DFT results

| Crystal | Case | Method | Remark | Result |
|---|---|---|---|---|
| diamond cubic silicon | pair made of substitutional platinum and lithium at an interstitial site, charge 0, spin 1/2, about C1 symmetry, nucleus: Pt with 4 Si at 2.34 to 2.36 Å and 1 Li at 2.50 Å, part of the defect and with the most spin | DD-PBE0 on HSE06 geometries | transition-metal guests' couplings missed their lab check; the ground state is unsure; the orbital term is left out, and may be large | axial ¹⁹⁵Pt hyperfine coupling b (A∥ = a + 2b) 235 MHz |
| otherwise clean InP(001)-2×4 with mixed dimers | reaction C(CH3)3* → H* + CH2C(CH3)2(g) (β-hydride elimination; the group's β H atom goes to a surface P atom that is bonded to its site) at the two atoms of one dimer (In-C(CH3)3 and bare P), 2.77 nm² cell | HSE06-D3(BJ)//r²SCAN+rVV10 | not checked against measurements | activation barrier 1.21 eV; reverse barrier (from the adsorbed products) 1.36 eV |
| bare Mo(110) | surface Mo atom (bonded to 10 Mo, and to F and S of the adsorbate; level with the adsorbate-free surface's top heavy atom; one of 3 alike) beside reacted SF4 (split into S (on Mo) and 4 × F (on Mo)), coverage 0.89 per nm² | RPBE ΔSCF on r²SCAN+rVV10 geometries | its lab check passed, but had no case like this; other products may be lower | core-level Mo 3d5/2 binding energy (from the Fermi level, calibrated to one measured line) 227.90 eV; core-level Mo 3d5/2 binding-energy shift (relative to the substrate's own line) 0.01 eV |
| TS2 for cleavage of the W–O bond of the WO3 model cluster WO2(OH)-OWO2OH by H3PO4 in water | 3 further explicit waters, etchant at 1 mol/L, a path on which the metal first binds the new group; at this point: W-O breaks | B3LYP-D4/C-PCM | - | W-O distance (bond to the leaving group) 3.243 Å; magnitude of the imaginary frequency 56 cm-1 |
| amorphous Ga-Zn oxide (Ga:Zn = 1:2) | Zn atom (neighbours O at 1.84, 1.87 and 1.92 Å; nearest metal Zn at 2.98 Å; 2.12 Å from the defect) at an O vacancy (charge +2; the missing O was bonded to 4 Zn; nearest metals Zn at 1.9 Å, Zn at 2.1 Å, Zn at 2.4 Å, Zn at 3.0 Å and Zn at 3.3 Å) | HSE06 on r²SCAN geometries | such values missed their lab check; a learned potential made the glass | quadrupole coupling C_Q of ⁶⁷Zn 56.3 MHz; field-gradient asymmetry η 0.53 |
| GaP (F-43m) with Se on 6.25% of the P sites (1.5×10²¹ cm⁻³) | periodic array of neutral dopants, at the undoped r2SCAN lattice, no spin-orbit coupling | LAK on r²SCAN geometries | not checked against measurements | shift of the valence band edge on doping (aligned at the host's cores) -0.113 eV; spectral weight kept by the valence band edge 98 %; share of the valence band edge on Se 3.6 %; shift of the conduction band edge on doping (aligned at the host's cores) -0.112 eV; spectral weight kept by the conduction band edge 84 %; share of the conduction band edge on Se 5.1 % |
| bare Pd(111) | Cl atom (in Cl3Si; bonded to Si, and to Pd of the surface) of reacted Si2Cl6 (split into Cl3Si (on Pd), 2 × Cl (on Pd) and ClSi (on Pd)), coverage 0.95 per nm² | r²SCAN+rVV10 | other products may be lower | bond length Cl-Si 2.18 Å; bond length Cl-Pd (to the surface) 2.67 Å; height above the adsorbate-free surface's top heavy atom 2.6 Å |
| interstitial C near the interface of SiO2 on 4H-SiC(1-100) | 1.0 Å into the amorphous SiO2 from interface 2, bonded to 1 C + 1 O at charge +2, bonded to 1 C + 1 O + 1 Si at charge -2 | HISS | one site in one model; one charge is only metastable; not converged with the cell's size; the same calculation in HSE06 missed its lab check | transition level above valence band of 4H-SiC (-1/-2) 4.68 eV |